First-principles data

With r2SCAN, we obtain for tetragonal LuNi2Si2 (space group I4/mmm, tetragonal) a reflectance at a wavelength of 450 nm of 37 %, a reflectance at a wavelength of 550 nm of 42 %, a reflectance at a wavelength of 633 nm of 51 % and a reflectance at a wavelength of 650 nm of 54 %.
With r2SCAN+rVV10, we obtain for C16H26Cl2CoN2O2 (space group P-1) a number of electrons in occupied 2p states per N atom of 4.1, a band center ε_2p − E_VBM of occupied N states of -6.44 eV, a number of electrons in occupied 1s states per H atom of 0.6, a band center ε_1s − E_VBM of occupied H states of -6.30 eV, a number of electrons in occupied 3d states per Co atom of 7.3 and a band center ε_3d − E_VBM of occupied Co states of -1.87 eV.
Calculations on tetragonal WMo6 (space group I4/mmm, tetragonal) with r2SCAN yield an atomic volume of 16 A^3/atom.
Calculations on orthorhombic Pd5CuAl6 (space group Cmmm, orthorhombic) with r2SCAN yield an average QTAIM atomic volume of Pd of 22.1 Å^3, an average QTAIM atomic volume of Cu of 16.5 Å^3 and an average QTAIM atomic volume of Al of 6.8 Å^3.
Calculations on LaRu2Zn3 (space group P6/mmm) with r2SCAN yield an absolute value of the nuclear quadrupole coupling constant of ruthenium of 59.7 MHz, a highest Ru NQR frequency of 17.9 MHz, an electric field gradient (EFG) V_zz at zinc nuclei of 6.51 ×10²¹ V/m², a (V_xx − V_yy)/V_zz at the Zn site of 0.33, an absolute value of the nuclear quadrupole coupling constant of zinc of 19.2 MHz and a highest Zn NQR frequency of 5.64 MHz.
Calculations on Tl3NpSb2Te6 (space group C2/m) with r2SCAN+rVV10 yield a formation energy per atom of -0.5 eV per atom.
Calculations on orthorhombic HfAgZn14 (space group Amm2, orthorhombic) with r2SCAN yield a Fermi-level DOS projected onto Hf 5d orbitals (per eV per Hf atom) of 0.96, a Fermi-level DOS projected onto Ag 4d orbitals (per eV per Ag atom) of 0.041 and a Fermi-level DOS projected onto Zn 3d orbitals (per eV per Zn atom) of 0.007.
With r2SCAN+rVV10, we obtain for triclinic Bi2AlSe2BrCl4 (space group P-1, triclinic) a calculated SOC-corrected minimum direct gap of 1.30 eV.
Calculations on tetragonal BaScO2F (space group P4/mmm, tetragonal) with r2SCAN yield an avg. Bader charge (Ba) of 1.59 e, an avg. Bader charge (Sc) of 2.09 e, an avg. Bader charge (O) of -1.42 e and an avg. Bader charge (F) of -0.84 e.
With r2SCAN shifted to the HSE06 gap, we obtain for monoclinic Na2SrCeS4 (space group P2/m, monoclinic) a real part of the refractive index at 589 nm with the electric field 44° off the a axis of 2.29, a real part of the refractive index for E ∥ b at 589 nm of 2.52 and a refractive index at 589 nm at 24° to the c axis of 2.59.
With r2SCAN+rVV10, we obtain for orthorhombic SrCuScTeSe2 (space group Cmcm, orthorhombic) a band center ε_5p − E_VBM of occupied Te states of -3.13 eV, a number of electrons in occupied 4p states per Se atom of 5.0 and a band center ε_4p − E_VBM of occupied Se states of -3.25 eV.
With r2SCAN, we obtain for Hf4Ta2Al3C3 (space group C2/c) an unscreened plasma frequency of 3.12 eV, an rms electron group velocity at E_F of 4.57 ×10⁵ m/s, a ρ_0 × λ of 24.8 ×10⁻¹⁶ Ω m², a minimum unscreened plasma frequency of 2.93 eV, a maximum plasma frequency of 3.24 eV and a product of resistivity and electron mean free path along the most favourable axis of 24.0 ×10⁻¹⁶ Ω m².
With r2SCAN+rVV10, we obtain for monoclinic C7H3AgN2O6 (space group P21/c, monoclinic) a stiffness coefficient c44 of 10.2 GPa, a stiffness coefficient c55 of 27.4 GPa, a stiffness coefficient c66 of 8.6 GPa, a stiffness coefficient c15 of 12.0 GPa, a stiffness coefficient c25 of -3.3 GPa and a stiffness coefficient c35 of 36.9 GPa.
With r2SCAN+U shifted to the HSE06 gap, we obtain for Na4CrO4 (space group P-1) a long-wavelength limit of the optical refractive index n_∞ of 1.70, an electronic dielectric constant of 2.87, an index of refraction at 589 nm of 1.74, an optical anisotropy Δn in the long-wavelength limit of 0.040, a Δn at 589 nm of 0.046 and an Abbe coefficient of 22.
Calculations on rhombohedral Pb3GeSe4 (space group R3m, rhombohedral) with r2SCAN+rVV10 yield a density of states effective mass for electrons of 0.16 mₑ, an effective density of states for electrons at T = 300 K of 1.6e+18 cm⁻³, an energy separation between the two lowest conduction bands of 0.26 eV, a hole eff. mass of 0.33 mₑ, a valence-band density-of-states effective mass of 0.32 mₑ and a valence-band effective DOS at 300 K of 4.5e+18 cm⁻³.
Calculations on CuSc2B4O10 (space group P21/c) with r2SCAN+U yield an electric field gradient (EFG) V_zz at copper nuclei of -16.7 ×10²¹ V/m², a (V_xx − V_yy)/V_zz at the Cu site of 0.42, an absolute value of the nuclear quadrupole coupling constant of copper of 88.8 MHz, a highest Cu NQR frequency of 45.6 MHz, an electric field gradient (EFG) V_zz at scandium nuclei of 3.29 ×10²¹ V/m² and a (V_xx − V_yy)/V_zz at the Sc site of 0.61.
Calculations on triclinic MgV4O4(PO4)4 (space group P-1, triclinic) with r2SCAN+U yield a shortest P–O bond length of 1.52 Å, a shortest V–O bond length of 1.73 Å and a shortest Mg–O bond length of 2.02 Å.
With HSE06, we obtain for monoclinic CaAg2CoF6 (space group P21/c, monoclinic) a max. abs. magnetic moment per Co atom (within atomic spheres) of 2.66 Bohr magnetons.
With r2SCAN+rVV10, we obtain for Y4SiSb2 (space group I-42d) a shortest Y–Si bond length of 2.87 Å and a shortest Y–Sb bond length of 3.03 Å.
With r2SCAN, we obtain for La2YPd4Ge3 (space group P-4m2) a number of electrons in occupied 5d states per La atom of 2.0, a centre of gravity of the occupied La 5d states with respect to the Fermi energy of -2.33 eV, a number of electrons in occupied 4f states per La atom of 0.2, a centre of gravity of the occupied La 4f states with respect to the Fermi energy of -1.94 eV, a number of electrons in occupied 4d states per Y atom of 2.0 and a centre of gravity of the occupied Y 4d states with respect to the Fermi energy of -2.49 eV.
Calculations on tetragonal Ca3PdAg2 (space group P4/mmm, tetragonal) with r2SCAN yield a width of the hyperbolic frequency range of 0.00 eV and an interband ε_2 averaged over 800–2500 nm of 21.
Calculations on trigonal YGa3Al2 (space group P-3m1, trigonal) with r2SCAN yield a formation energy per atom of -0.3 eV per atom.
Calculations on tetragonal Nb5P4 (space group I4/m, tetragonal) with r2SCAN yield a formation energy per atom of -0.9 eV per atom.
With r2SCAN, we obtain for ZrIr2 (space group I41/amd) a shortest Zr–Ir bond length of 2.74 Å.
Calculations on cubic Fe2RhGa (space group F-43m, cubic) with r2SCAN yield a bare intraband plasma frequency ħω_p of 5.37 eV, a lowest plasmon energy of 6.89 eV, a −ε′/ε″ (633 nm) of 0.29, a total solar absorptance of an opaque surface of 41 %, a luminous transmittance of a 10 nm thick film of 23 % and an interband ε_2 averaged over 800–2500 nm of 21.
With r2SCAN, we obtain for orthorhombic Ti6PdC4 (space group Cmcm, orthorhombic) a bare intraband plasma frequency ħω_p of 2.88 eV, a minimum principal-axis bare plasma energy ħω_p,min of 1.64 eV, a lowest plasmon energy of 11.57 eV, a total solar absorptance of an opaque surface of 46 %, a luminous transmittance of a 10 nm thick film of 28 % and a width of the hyperbolic frequency range of 0.00 eV.
Calculations on orthorhombic HgZnS2 (space group Pmn21, orthorhombic) with r2SCAN yield a density of states effective mass for electrons of 0.12 mₑ, an effective density of states for electrons at T = 300 K of 1e+18 cm⁻³, an energy separation between the two lowest conduction bands of 1.95 eV, a hole eff. mass of 0.68 mₑ, a valence-band density-of-states effective mass of 1.5 mₑ and a valence-band effective DOS at 300 K of 4.8e+19 cm⁻³.
Calculations on monoclinic Li2CoBr4 (space group P2/m, monoclinic) with r2SCAN+U yield an electron effective mass along b of 12 mₑ.
Calculations on monoclinic La6Ru2Au (space group C2/m, monoclinic) with r2SCAN yield an electric field gradient (EFG) V_zz at ruthenium nuclei of 16.3 ×10²¹ V/m², a (V_xx − V_yy)/V_zz at the Ru site of 0.37, an absolute value of the nuclear quadrupole coupling constant of ruthenium of 181 MHz and a highest Ru NQR frequency of 52.9 MHz.
With r2SCAN, we obtain for tetragonal CrNi5As (space group P4/mmm, tetragonal) a lightness in the CIE L*a*b* color space of 83, a CIELAB red-green coordinate a* of 2, a CIELAB b* (+ yellow, − blue) of 3 and a CIELAB chroma C* of 4.
Calculations on rhombohedral BaPt3 (space group R-3m, rhombohedral) with r2SCAN yield a B_0 of 88 GPa.
Calculations on Y2Rh5Zn2Sn (space group P4/mbm) with r2SCAN yield a worst-axis resistivity scaling figure of merit ρ_0 × λ of 25.3 ×10⁻¹⁶ Ω m².